Compound  System  Theory  Remark  E_b relative to 2 free F atoms (positive if bound), at fixed charge q = 0 [eV]  Total detachment energy of 2 F to free atoms, Fermi level at the conduction band edge of amorphous InGaZnO4 [eV]
V_O+2F near the interface of a-SiO2 on a-InGaZnO4 (model 2)  in the amorphous SiO2, 1.7 Å away from interface 1  HSE  one site in one model; not checked against measurements  11.52  11.52